Calculated properties

With rev-vdW-DF2, we obtain for trigonal GeSb₂Te₄ a ρ_calc of 6.31 g/cc and an E_compound − E_competing phases of 2 meV atom⁻¹. Measurements on GeSb2Te4 (R-3m) find a density of 6.467 g/cm³ (stable, layered, calculated from lattice parameters).
Calculations on BeB2O4 in R-3 with r²SCAN yield a bulk modulus of 267 GPa.
Calculations on TiY₂O₅ in Pnma, no. 62 (temperature: 300) with Boltzmann equation in PET-MAD, on a structure that the potential relaxed and DFT didn't yield a directionally averaged lattice contribution to the thermal conductivity at 300 K (MLFF + BTE) of 7.42 W/m·K, a lattice thermal conductivity along the most conductive direction at 300 K from the Boltzmann transport equation with a machine-learned potential of 10.91 W/m·K, a min. principal κL (300 K, BTE, MLIP) of 5.03 W/m·K, a MLIP-based Boltzmann-transport lattice thermal conductivity anisotropy (highest/lowest direction) at 300 K of 2.17, an average isotopically pure lattice thermal conductivity at 300 K (BTE, machine-learning potential) of 7.43 W/m·K and an avg. phonon linewidth/frequency (300 K, BTE, ML potential) of 1.98 %.
Calculations on Sr3Eu3Mg2Si4O16 in P2/c with HSE06 yield a calculated bandgap energy of 3.0 eV.
With r²SCAN, we obtain for Ni3ZnGaGe in P-6m2 a shear elastic modulus of 74 GPa and an E of 191 GPa.
With r2SCAN+rVV10, we obtain for Cd4In8Sn4AsP15 in Cm a ρ_calc of 4.85 g/cc, an E_compound − E_competing phases of 2 meV atom⁻¹ and a cohesive energy of 3.28 eV per atom.
Calculations on Y6BeI12 in R-3 with r²SCAN yield a net magnetization of 0.0 μB per atom.
Calculations on AgSbTe₃ in R3̄m, no. 166 with r2SCAN+D4 yield a ρ_calc of 7.00 g/cc, an E_compound − E_competing phases of 29 meV atom⁻¹ and a density of states at the Fermi energy of 0.41 per eV per atom.